Calculated properties

formula, space group, functional, result
Y2GaSbO7, Imma, r2SCAN, electron m* (∥ a) 0.38 m_0; effective electron mass in the c direction 0.41 m_0; effective electron mass in the b direction 0.42 m_0
MnTiVSe4, Cm, r2SCAN, elastic stiffness C46 -1.0 GPa